Simulation summary

[DFT-LDA] ZnGeP2 in P-4m2, +1% biaxial strain in the (001) plane: strain energy = 1.613 meV per atom, avg. in-plane stress (+ = tension) = 1.340 GPa
[rMS-RPBEl] VAgGa2 in P4/mmm: DOS near E_F (about ±0.2 eV) = 0.441 states/eV per atom
[r2SCAN meta-GGA] HfAuZn2 in F-43m, on the lattice of HfPdZn2: EPC constant λ = 0.656, electronic mean free path ℓ at 300 K = 4.606 nm
[PBEsol+D3(BJ)] Zn2SnO4 (dizinc stannate) in I-42m: calculated E_g (direct) = 1.039 eV
[PET-OMAD-S (machine-learned potential)] Mg6Ga2N in Fm-3m: atomic volume = 17.6 Å^3/atom
[HSE06+D3(BJ)] AlAsSiS in P3m1: electron effective mass m* = 0.45 m0
[DFT-LDA] Ba2SrPbSe4 in P2/m, +2.25% biaxial strain in the (001) plane: calculated E_g (direct) = 2.198 eV
[DFT-LDA] Ti3AlN4 in Pm-3m: atomic volume = 9.0 Å^3/atom
[TM] BaAu2SiSe4 in I222: hole eff. mass (directional harmonic avg.) = 0.481 m0
[HSE06 hybrid DFT] Zr5Co in P4/mmm, +3% shear strain between [100] and [001]: lowest zone-center optical phonon frequency (negative if imaginary) = 64.41 cm-1
[DFT (PBEsol)] HfVN2 in P-6: lowest zone-center optical phonon frequency (negative if imaginary) = 135.4 cm-1, phonon contribution to the basal-plane electrical resistivity at 300 K = 40.81 μΩ·cm, phonon-limited electrical resistivity ρ_c at 300 K = 70.14 μΩ·cm, EPC constant λ = 0.399, electronic mean free path ℓ at 300 K = 2.929 nm
[HSE06 hybrid DFT] In4LiI5 in R-3m, with the lattice vectors of Ag4LiI5: calculated band gap E_g = 0.00 eV
[HSE06 hybrid DFT] CsK4CuO2S in P4/mmm, on the lattice of RbK4CuO2S: lowest zone-center optical phonon frequency (negative if imaginary) = 46.11 cm-1
[r2SCAN+D3(BJ)] RhCuTe4 in P2/m: heat of formation = -0.26 eV/atom
[mBEEF] ordered Ge0.5Si2.5C in Pmm2, +1.2% [100] uniaxial strain (remark: doubtful: the gap is so narrow that the bands may be crossed or inverted): calculated E_g (direct) = 0.222 eV
[PET-MAD-S 1.6 (machine-learned potential)] Be2Zn3S5 in R3m: heat of formation = -1.07 eV/atom
[r2SCAN+D3(BJ)] 4Hb-tantalum(IV) sulfide in P6_3/mmc, biaxially strained by -1.5% in the (11-20) plane: cell parameter along the c axis = 23.41 Å, mass density = 7.262 g/cm³, mean nearest-neighbor separation = 2.451 Å, min. S–1NN distance = 2.449 Å, d_max from S to its first coordination shell = 2.468 Å, strain component in the direction normal to (11-20) = 0.542 %; vs lab value: unstrained TaS2 (4Hb, P63/mmc): a = 3.332, c = 23.62 Å; unstrained TaS2 (hexagonal, P63/mmc): density 6.86 g/cm³
[SCAN+rVV10] V2Pd in Fd-3m: DOS near E_F (about ±0.2 eV) = 1.013 states/eV per atom, structural energy difference relative to the P4/nmm form = 106.4 meV per atom
[r2SCANh] Cu2CdGeSe3Te in Cm, +0.5% uniaxial strain along [010]: calculated band gap E_g = 0.68 eV
[DFT (PBEsol)] Na2HgSiSe4 in I-42m: lowest zone-center optical phonon frequency (negative if imaginary) = 33.17 cm-1, relative permittivity ε_r (electronic contribution, averaged over directions) = 7.233, long-wavelength index of refraction (isotropic average) = 2.689
[HSE06 hybrid DFT] CsRb2KH4 in Cmmm: calculated band gap E_g = 3.56 eV
[HSE06 hybrid DFT] Ga2AlPAs2 in P3m1, at a pressure of 2 GPa: atomic volume = 21.5 Å^3/atom
[DFT (PBEsol)] YGe3 in Cmcm, biaxially strained by +1.6% in the (010) plane: atomic volume = 20.4 Å^3/atom
[HSE06 hybrid DFT] PbSi3Ge4 in Pm: calculated band gap E_g = 0.45 eV